Simulation summary

formula  symmetry  theory  remark  net moment [μB/atom]
Sr2RuIO6  P-1, No. 2  r2SCAN+rVV10  -  0.00
LaZrO2  P3  r2SCAN  the magnetic order is undecided  0.01
AgHg3Si2OF13  R3m, No. 160  r2SCAN  -  0.00
YMo  P4/nmm, No. 129  r2SCAN  -  0.00
Sn3SiO5  Pbcm  r2SCAN+rVV10  -  0.00
AlReO4  I4_1md, No. 109  r2SCAN  -  0.00
Fe8VS8  Fm-3m  r2SCAN  -  0.00
InSi  Cccm, No. 66  PBEsol  -  0.00
Na2Ti8RuVO22  P1  r2SCAN+U  -  0.00
Lu3Cu2FeO7  P3m1, No. 156  r2SCAN+U  -  0.00
HfV4O6  Pnma, No. 62  HSE06  -  0.00
Mn3SiBi2  P-1, No. 2  r2SCAN+rVV10  -  0.37
TaGa2Ge2  Cmcm, No. 63  r2SCAN  -  0.00
Ba3MgMn6Cu2As6Te2  Imm2, No. 44  r2SCAN  the magnetic order is undecided  0.00
SeO  P1, No. 1  r2SCAN+rVV10  -  0.00
Nb8V3N12  R-3m, No. 166  r2SCAN  -  0.13
FeTi(BO3)2  P2/c, No. 13  r2SCAN+U  -  0.00
Tm4LuOsTe4  P-1, No. 2  r2SCAN+rVV10  4f moments left out  0.05
Mn4Fe2Ga3  P-3m1, No. 164  r2SCAN  -  2.10
BiPtRhIrO6  Cccm  r2SCAN  -  0.00
AgCuPtS2  P2_1/c, No. 14  r2SCAN+rVV10  -  0.00
NiAuO2(NO3)  C2, No. 5  r2SCAN+rVV10  the magnetic order is undecided  0.08
RbPbCl3  I4mm, No. 107  r2SCAN+rVV10  -  0.00
CdSiN2  Pna2_1, No. 33  HSE06  -  0.00
Sc2SnSe5  C2/c, No. 15  r2SCAN+rVV10  -  0.00
YCo2Cu3  P6/mmm, No. 191  PBEsol  -  0.32
BaZrSnO5  P4/nmm, No. 129  r2SCAN  -  0.00
Pt3CuSnGe3  Pm, No. 6  r2SCAN+rVV10  -  0.00
Sr3Nb2As4  Pmn21  r2SCAN  -  0.00
CoNi5  F-43m, No. 216  r2SCAN  -  0.89
ZnAl3O5  P-1, No. 2  r2SCAN  -  0.00
Zn2BeSe3  Cc, No. 9  r2SCAN+rVV10  -  0.00